First-principles data

* trigonal Pd₂Co₄CuTe₁₂ (P3̄1m): r2SCAN+rVV10 ΔEf -0.2 eV/atom